First-principles data

Within ωB97X-D3(BJ), the gas-phase formation of IrH(acac)(OH)(CO) from Ir(acac)(CO) and H₂O via oxidative addition (acac: acetylacetonate) is found to have an Ir Hirshfeld charge (product) of 0.28 e.
the gas-phase oxidative addition IrCp(CO) + HI → IrHCpI(CO) was studied in ωB97X-D3(BJ), where its Ir Hirshfeld charge (product) equals 0.10 e.